RuAl [Pm-3m], Cr on Ru's site | optB86b-vdW on r²SCAN geometries (remark: not checked against measurements) | dissolution energy of Cr with elemental bulk Cr and Ru as reference states: 1.03 eV
glassy TiSi$_{2}$O$_{6}$, one triplet O2 molecule, energetically preferred site in one glass model, centered 3.11 Å from the nearest atom of the unperturbed network, closest approach O–O at 3.11 Å | PBE0-D3(BJ) on r²SCAN+rVV10 geometries (remark: not checked against measurements; a learned potential made the glass; the search can miss sites where the gas takes an electron or reacts) | gas insertion energy E$_{ins}$ (w.r.t. the free gas, negative for binding): -0.26 eV
V$_{2}$N [#162], Zn$_{\mathrm{i}}$ | PBEsol on r²SCAN geometries (remark: not checked against measurements) | solution energy of Zn relative to bulk Zn: 5.31 eV
NbAl3 [I4/mmm], P trapped at a vacancy of Nb, P next to 8 Al, including the vacancy's formation, P taken from PH3 with release of H2, removed Nb referred to the pure element | PBEsol on rescaled r²SCAN geometries (remark: not checked against measurements) | energy of solution ΔE$_{sol}$ (ZPE not included): 2.56 eV | dissolution energy with r2SCAN zero-point correction: 2.38 eV
Al$_{3}$Sc [#221], Y$_{\mathrm{Sc}}$ | optB86b-vdW on r²SCAN geometries (remark: not checked against measurements) | dissolution energy of Y with elemental bulk Y and Sc as reference states: 0.24 eV
W2N [I41/amd], Ni on N's site | PBEsol on r²SCAN geometries (remark: not checked against measurements; the host's order may not be its lowest) | Ni impurity formation energy, referenced to bulk Ni and N$_{2}$: 3.99 eV
Ti$_{2}$AlN [#194], O$_{\mathrm{i}}$, ground-state configuration, O adjacent to 3 Al and 2 Ti, for H$_{2}$O reacting to give dissolved O and free H$_{2}$ | r²SCAN+rVV10 on rescaled r²SCAN geometries (remark: not checked against measurements) | energy of solution ΔE$_{sol}$ (ZPE not included): -1.41 eV | dissolution energy with r2SCAN zero-point correction: -1.63 eV
ZrSi2 [Cmcm], interstitial F, most stable site, F next to 1 Si and 1 Zr, F taken from F2 gas | r²SCAN (remark: not checked against measurements) | energy of solution ΔE$_{sol}$ (ZPE not included): -0.93 eV | heat of solution with zero-point correction: -0.89 eV
HfC [#225], Ru$_{\mathrm{C}}$ | RPBE on r²SCAN geometries (remark: not checked against measurements) | defect formation energy of dissolved Ru, carbon chemical potential from diamond, Ru from its bulk: 6.60 eV
Mo$_{2}$C [#60], O$_{\mathrm{i}}$, lowest-energy site, O coordinated by 4 Mo, host C atoms relaxed off their lattice sites, O$_{2}$(g) reference | r²SCAN (remark: not checked against measurements; the lowest interstitial has a host atom off its site, which may take a high barrier to reach; in the undisturbed crystal it would dissolve less, bind to vacancies more strongly and perhaps move faster) | energy of solution ΔE$_{sol}$ (ZPE not included): -0.47 eV | heat of solution with zero-point correction: -0.41 eV
NiSi$_{2}$ [#225], O bound to the Si vacancy, O adjacent to 1 Si and 2 Ni, including the cost of creating the Si vacancy, relative to gas-phase O$_{2}$ and pure silicon | RPBE on rescaled r²SCAN geometries (remark: not checked against measurements) | energy of solution ΔE$_{sol}$ (ZPE not included): -0.42 eV | dissolution energy with r2SCAN zero-point correction: -0.39 eV
Co atom dissolved interstitially in amorphous Ta$_{2}$O$_{5}$, q = +3, E$_{F}$ = E$_{g}$/2 above the VBM, average of the lowest-energy sites of all cells | HSE06 on r²SCAN geometries (remark: not checked against measurements; a learned potential made the glass) | insertion energy relative to an isolated Co atom: -4.23 eV
TaC [#225], Rh$_{\mathrm{C}}$ | PBEsol on r²SCAN geometries (remark: not checked against measurements) | defect formation energy of dissolved Rh, carbon chemical potential from diamond, Rh from its bulk: 4.09 eV
TaN [#189], P$_{\mathrm{i}}$, most stable site: P substituting for N with the N atom pushed out, P with 5 N and 5 Ta neighbours, N atoms relaxed off their lattice sites, relative to gaseous P2 | r²SCAN (remark: not checked against measurements; the small cell strains the interstitial, raising its energy) | energy of solution ΔE$_{sol}$ (ZPE not included): 3.85 eV | heat of solution with zero-point correction: 3.92 eV
sp²-bonded a-BN with one extra Sb atom, q = +3, E$_{F}$ = E$_{g}$/2 above the VBM, average of the lowest-energy sites of all cells | PBEsol on r²SCAN geometries (remark: not checked against measurements; the glass is a bond-switching model; the glass settled further in some cells) | solution energy relative to bulk Sb: 3.68 eV | insertion energy relative to an isolated Sb atom: 0.58 eV
interstitial Ge in phosphosilicate glass, one P to every eight Si, q = +1, E$_{F}$ = E$_{g}$/2 above the VBM, average of the lowest-energy sites of all cells | HSE06 on r²SCAN geometries (remark: not checked against measurements; the glass is a bond-switching model; the glass settled further in some cells) | insertion energy relative to an isolated Ge atom: -1.41 eV
ScAl [Pm-3m], Mo on Al's site, rich limits set by the pure elements or spontaneous vacancies, ignoring other compounds | PBEsol on r²SCAN geometries (remark: not checked against measurements) | heat of solution of bulk molybdenum at the Sc-rich limit: -0.73 eV | heat of solution of bulk molybdenum at the Al-rich limit: 0.21 eV
Pt [Fm-3m], P trapped at a vacancy, P next to 8 Pt, including the vacancy's formation, P taken from P2 gas | RPBE on rescaled r²SCAN geometries (remark: not checked against measurements; run without spin, though r2SCAN would give the crystal moments) | energy of solution ΔE$_{sol}$ (ZPE not included): -0.70 eV | dissolution energy with r2SCAN zero-point correction: -0.69 eV
interstitial Ag in phosphosilicate glass, one P to every eight Si, q = +1, E$_{F}$ = E$_{g}$/2 above the VBM, average of the lowest-energy sites of all cells | HSE06 on r²SCAN geometries (remark: not checked against measurements; the glass is a bond-switching model) | insertion energy relative to an isolated Ag atom: -1.46 eV
Ni$_{2}$Al$_{3}$ [#164], Ga$_{\mathrm{Al}}$, lowest-energy inequivalent site | RPBE on r²SCAN geometries (remark: not checked against measurements) | dissolution energy of Ga with elemental bulk Ga and Al as reference states: 0.32 eV
TiSi$_{2}$ [#63], Os$_{\mathrm{Si}}$, lowest-energy inequivalent site | RPBE on r²SCAN geometries (remark: not checked against measurements) | dissolution energy of Os with elemental bulk Os and Si as reference states: 0.45 eV
Ta [Im-3m], interstitial Cr | PBEsol on r²SCAN geometries (remark: not checked against measurements) | solution energy of Cr relative to bulk Cr: 3.81 eV
MoSi$_{2}$ [#139], vanadium replacing silicon, Δμ$_{i}$ ≤ 0 and vacancy E$_{f}$ ≥ 0 as the only bounds on the rich limits, no limits from other compounds | RPBE on r²SCAN geometries (remark: not checked against measurements; may not be converged with the cell's size) | heat of solution of bulk vanadium at the Mo-rich limit: 1.10 eV | heat of solution of bulk vanadium at the Si-rich limit: 1.79 eV
Ag atom dissolved interstitially in amorphous Zr$_{2}$Al$_{2}$O$_{7}$, q = -1, E$_{F}$ = E$_{g}$/2 above the VBM, average of the lowest-energy sites of all cells | r²SCAN+rVV10 on r²SCAN geometries (remark: not checked against measurements; a learned potential made the glass; charge or spin leaves the guest in some cells) | solution energy relative to bulk Ag: 3.95 eV | insertion energy relative to an isolated Ag atom: 0.78 eV
NbSi$_{2}$ [#180], Mg$_{\mathrm{i}}$ | RPBE on r²SCAN geometries (remark: not checked against measurements; it pushes an atom of Si off its site) | solution energy of Mg relative to bulk Mg: 4.42 eV
RhAl [Pm-3m], interstitial S, most stable site, S next to 2 Al and 4 Rh, S taken from H2S with release of H2 | r²SCAN+rVV10 on rescaled r²SCAN geometries (remark: not checked against measurements; the small cell strains the interstitial, raising its energy) | energy of solution ΔE$_{sol}$ (ZPE not included): 5.87 eV | dissolution energy with r2SCAN zero-point correction: 5.81 eV
IrO$_{2}$ [#136], Zr$_{\mathrm{Ir}}$, Δμ$_{i}$ ≤ 0 and vacancy E$_{f}$ ≥ 0 as the only bounds on the rich limits, no limits from other compounds | r²SCAN (remark: not checked against measurements) | heat of solution of bulk zirconium at the Ir-rich limit: -7.08 eV | heat of solution of bulk zirconium at the O-rich limit: -9.94 eV
glassy Nb$_{2}$O$_{5}$, one H2O molecule, lowest-energy interstitial site of one cell, centre 2.37 Å from the nearest pristine host atom, shortest contact with the host H···O 1.82 Å | PBE0-D3(BJ) on r²SCAN+rVV10 geometries (remark: not checked against measurements; a learned potential made the glass; for the intact gas, which may also react with the glass) | gas insertion energy E$_{ins}$ (w.r.t. the free gas, negative for binding): -0.77 eV
interstitially incorporated Ir in H-containing amorphous SiBCN (8% H), q = +1, E$_{F}$ = E$_{g}$/2 above the VBM, average of the lowest-energy sites of all cells | DD-PBE0 on r²SCAN geometries (remark: not checked against measurements; the glass is a bond-switching model; the guest binds to a flaw of the glass in some cells; an electronic state is unsure; the glass settled further in some cells) | insertion energy relative to an isolated Ir atom: -6.49 eV
W$_{2}$C [#162], Bi$_{\mathrm{C}}$, lowest-energy inequivalent site | RPBE on r²SCAN geometries (remark: not checked against measurements) | defect formation energy of dissolved Bi, carbon chemical potential from diamond, Bi from its bulk: 9.29 eV
WN [#221], Br$_{\mathrm{i}}$, most stable site, Br takes a site of N and pushes that atom out, Br next to 3 W and 7 N, host N/W displaced off the lattice sites, Br taken from HBr with release of H2 | r²SCAN (remark: not checked against measurements; the lowest interstitial has a host atom off its site, which may take a high barrier to reach; in the undisturbed crystal it would dissolve less, bind to vacancies much more strongly and perhaps move faster; the small cell strains the interstitial, raising its energy) | energy of solution ΔE$_{sol}$ (ZPE not included): 5.83 eV | heat of solution with zero-point correction: 5.84 eV
RuSi [#221], Li$_{\mathrm{Ru}}$, Δμ$_{i}$ ≤ 0 and vacancy E$_{f}$ ≥ 0 as the only bounds on the rich limits, no limits from other compounds | optB86b-vdW on r²SCAN geometries (remark: not checked against measurements) | heat of solution of bulk lithium at the Ru-rich limit: 1.01 eV | heat of solution of bulk lithium at the Si-rich limit: 0.41 eV